GGA-PBEsol gives Sn2Ag3Au3 (space group Pmm2) (at 10 GPa) a longest distance from Sn to its first shell of neighbours of 2.973 Å and a change in volume of -7.453 %. GGA-PBE predicts that SnSi4 (space group Cm) (-1% biaxial strain in the (010) plane) has a longest distance from Sn to its first shell of neighbours of 2.600 Å and a strain normal to the (010) plane of 0.519 %. GGA-PBEsol predicts that Si4GeC2Sn (space group Pm) (+3% biaxial strain in the (100) plane) has a longest distance from Sn to its first shell of neighbours of 2.227 Å. rVV10 gives Sn2AsBr (space group Amm2) (at 2 GPa) a longest distance from Sn to its first shell of neighbours of 3.108 Å and a change in volume of -5.770 %. GGA-PBEsol predicts that SnGe5Si10 (space group P1) has a longest distance from Sn to its first shell of neighbours of 2.571 Å. r²SCAN gives SnGe3Si2N8 (space group Pm) (+1.2% biaxial strain in the (001) plane) a longest distance from Sn to its first shell of neighbours of 2.008 Å and a strain normal to the (001) plane of -0.821 %. r²SCAN predicts that Sn2Si (space group Imma) (+0.5% uniaxial strain along [010]) has a longest distance from Sn to its first shell of neighbours of 2.787 Å and a mean transverse strain of -0.118 %. GGA-PBE gives SnGe2Se3 (space group C2/m) (+0.75% biaxial strain in the (010) plane) a longest distance from Sn to its first shell of neighbours of 3.097 Å and a strain normal to the (010) plane of -0.393 %. GGA-PBEsol predicts that GeSn3Si2N8 (space group C2) (-0.75% biaxial strain in the (001) plane) has a longest distance from Sn to its first shell of neighbours of 2.072 Å and a strain normal to the (001) plane of 0.344 %. r²SCAN predicts that SnSi7 (space group Cm) (+4.5% uniaxial strain along [100]) has a longest distance from Sn to its first shell of neighbours of 2.595 Å and a mean transverse strain of -0.947 %. r²SCAN predicts that SnSiO4 (space group Cmmm) has a longest distance from Sn to its first shell of neighbours of 2.071 Å. GGA-PBEsol gives Sn2InCuO6 (space group Pmm2) (+2.4% uniaxial strain along [001]) a longest distance from Sn to its first shell of neighbours of 2.105 Å and a mean transverse strain of -0.361 %.